Computed values

## O$_3$ adsorbed on the fluorinated α-Al$_2$O$_3$(0001) surface with a bridging F density of 15.3 nm⁻², intact molecule, surface coverage 0.73 nm^-2
HSE06-D3//r2SCAN+rVV10 results
remark: not checked against measurements
adsorption energy (negative if bound): -0.14 eV

## Rh5Ga2As (Pbam), r2SCAN structure, axes c < a < b
HSE06 + Boltzmann transport with a constant mean free path results
remark: the same calculation in r2SCAN missed its lab check
ordinary weak-field Hall coefficient at 295 K (negative if electron-like) (field along a): 0.954 ×10⁻¹⁰ m³/C
ordinary weak-field Hall coefficient at 295 K (negative if electron-like) (field along b): 0.477 ×10⁻¹⁰ m³/C
ordinary weak-field Hall coefficient at 295 K (negative if electron-like) (field along c): 1.64 ×10⁻¹⁰ m³/C
ordinary weak-field Hall coefficient at 295 K (negative if electron-like) (averaged over directions): 1.02 ×10⁻¹⁰ m³/C

## COH adsorbed on Mo/N-terminated β-Mo2N(001)
rev-vdW-DF2 results
remark: this method missed its lab check
formation energy (against CH4(g), H2O(g) and H2(g)): 0.96 eV

## AlH(CH$_3$)$_2$Cl* on Al-terminated θ-CuAl$_2$(001)
rev-vdW-DF2 results
remark: an adsorbate has partly split
net Bader charge on the adsorbate: -1.11 e
work function change on adsorption (one adsorbate per 1.46 nm²): 0.31 eV
highest harmonic wavenumber of the adsorbate: 3015 cm-1